At the PET-OMAD-S (machine-learned potential) level, the point defect Hf_Zr (15-fold site) in Zr5Ge3 (P63/mcm, No. 193) (1 in 20) shows a ΔE_sub of 0.2 eV.
According to r2SCAN, TiPtAu(110) surface (P4/nmm, No. 129) (9.5 Å film) has an average nearest-neighbour interatomic distance of 2.632 angstrom, a slab thickness between the outermost nuclei of 7.271 angstrom and a minimum interatomic distance of 2.544 angstrom.
At the PBEsol level, the point defect Co_Cu in ScAgCuIn (F-43m, No. 216) (1 in 8) (remark: doubtful) shows a net spin magnetisation per cell of 0.761 Bohr magnetons.
At the r2SCAN level, Mg substituting for Ga (next to 4 N) in Ga3N2As (P63mc) (1 in 24) shows a unit cell dimension a of 3.430 angstrom, a cell length c of 17.27 angstrom, an average bond length at the dopant site (4 nearest neighbors) of 2.119 angstrom and a per-atom volume change ΔV/V0 of -0.233 %.
According to LDA, the point defect Co_Cu (9-fold site) in SrNi4Cu8 (I4/mmm, No. 139) (12.5% Co) has an average DOS within approximately ±0.4 eV of the Fermi level of 0.835 states/eV per atom, a spin polarisation near the Fermi level of -33.05 %, a net spin magnetisation per cell of 2.027 Bohr magnetons and a maximum local spin moment of 1.518 Bohr magnetons.
At the r2SCAN level, ordered Ru2Si0.5Ge0.5 (Pmn21, No. 31) shows an enthalpy of formation of -0.2 eV/atom.
At the PBEsol level, the point defect Ga_Co in RhCoAl2 (Fm-3m, No. 225) (1 in 8) shows a ΔE_sub of 2.1 eV.
According to AM05, the (10-10) surface of Ca2Pd4InSn (P-3m1) (3.9 Å film) (remark: doubtful: it includes the strain energy of another functional's geometry) has a γ_surf of 1.3 J/m2.
At the r2SCAN level, the point defect Sn_Ni^{×} in Ni3Sn7 (Im-3m, No. 229) (40-atom cell) (remark: doubtful) shows an average DOS within approximately ±0.4 eV of the Fermi level of 0.447 states/eV per atom.
According to HSE06, ScAgSnS3(010) surface (Cmcm, No. 63) (6.8 Å film) has a conduction band minimum below the vacuum level of 3.2 eV.
According to PBEsol, a neutral Au-on-La antisite in La2Au3Zn6 (P31m) (33-atom cell) has an average DOS within approximately ±0.4 eV of the Fermi level of 0.495 states/eV per atom.
At the LDA level, Ge substituting for Co in hcp Co (P63/mmc) (1 in 36) shows an average DOS within approximately ±0.4 eV of the Fermi level of 1.170 states/eV per atom, a spin polarisation near the Fermi level of -31.80 % and a maximum local spin moment of 1.584 Bohr magnetons.
According to r2SCAN, AgNiS2(11-20) surface (P63/mmc, No. 194) (5.0 Å film) has a γ_surf of 0.6 J/m2.
According to HSE06+D3, a two-dimensional (2D) nanosheet of ordered HfS1.5Te0.5 (C2/m, No. 12) (3 layers) has an E_vac − E_VBM of 5.4 eV.
At the HSE06 level, the (11-20) surface of CsRbY2Se4 (P-6m2) (10.4 Å film) shows an average nearest-neighbour interatomic distance of 2.942 angstrom, a slab thickness between the outermost nuclei of 9.855 angstrom and a minimum interatomic distance of 2.711 angstrom.
According to HSE06, the point defect Vac_P^{×} (site 6 of 6) in In2AlP3 (Pm, No. 6) (24-atom cell, from the pure elements) (remark: doubtful: it includes the strain energy of another functional's geometry) has an energy of formation of 3.5 eV.
According to LDA, the point defect Rh_Pt in HfZr2Pt4Sb4 (Fmm2, No. 42) (1 in 12) has a calculated largest energy gap near the Fermi level of 0.759 eV and a calculated E_LUMO − E_HOMO of 0.000 eV.
At the r2SCAN level, Zn3SSeTe(100) surface (Imm2, No. 44) (4.0 Å film) shows an average nearest-neighbour interatomic distance of 2.345 angstrom, a slab thickness between the outermost nuclei of 3.856 angstrom and a minimum interatomic distance of 2.239 angstrom.
At the r2SCAN level, a two-dimensional (2D) nanosheet of HfTaS2Se2 shows an average DOS within approximately ±0.4 eV of the Fermi level of 0.360 states/eV per atom.
According to HSE12s, Ca3Pd2In3Ge (P-62m) (remark: doubtful) has an average DOS within approximately ±0.2 eV of the Fermi level of 0.319 states/eV per atom.
According to PBEsol, a thin film exposing the (101) face of ZrCo2Ni4 (about 11 Å thick (on the ordered crystal's own axes), with Pd for the outermost Ni) has a magnetic moment per atom of 0.5 μB per atom.
According to PBEsol+D3(BJ), the point defect Sb_Sn in GeSi3C3Sn (Pm, No. 6) (1 in 4) (remark: doubtful: it includes the strain energy of another functional's geometry) has a ΔE_sub of 1.2 eV.
At the r2SCAN level, Cd3Zn3Se5Te (Cm, No. 8) shows a calculated band-gap energy of 1.2 eV.
According to r2SCAN, the (110) surface of Sc4AuSe3 (P2/c) (9.8 Å film) has a γ_surf of 1.1 J/m2.